| Crystal | Symmetry | System | Functional | Minimum F–F nearest-neighbor distance [angstrom] | d$_{min}$(F–Nb) [angstrom] | Minimum Nb–Nb nearest-neighbor distance [angstrom] |
|---|---|---|---|---|---|---|
| niobium | Im$\bar{3}$m | fluorine atoms inserted at random interstitial positions, 6.0 defects per 100 lattice sites | DFT-PBEsol | 2.27 | 2.05 | 2.59 |